O adatom on a freestanding GaTe monolayer by HSE06 (remark: the same atoms are lower as another defect; such sites, shapes and spins missed their lab check) => z(O) − z(outer atomic plane), charge state q = 0 0.21 Å, Bader (QTAIM) charge of the O atom, q = 0 -1.24 e
an adatom of O on free-standing monolayer WSi2N4 by HSE06 (remark: such sites, shapes and spins missed their lab check) => z(O) − z(outer atomic plane), charge state q = 0 2.34 Å, Bader (QTAIM) charge of the O atom, q = 0 -1.58 e, net spin magnetic moment (q = -1) 1 Bohr magnetons, nearest-neighbor distance of the O atom (to Si) in the -1 charge state 1.53 Å, z(O) − z(outer atomic plane), charge state q = -1 2.35 Å, Bader (QTAIM) charge of the O atom, q = -1 -1.60 e
an adatom of O on free-standing monolayer 1T-PtS2 by HSE06 (remark: such sites, shapes and spins missed their lab check) => z(O) − z(outer atomic plane), charge state q = 0 1.36 Å, Bader (QTAIM) charge of the O atom, q = 0 -1.25 e, net spin magnetic moment (q = -1) 1 Bohr magnetons, nearest-neighbor distance of the O atom (to S) in the -1 charge state 1.46 Å, z(O) − z(outer atomic plane), charge state q = -1 1.41 Å, Bader (QTAIM) charge of the O atom, q = -1 -1.26 e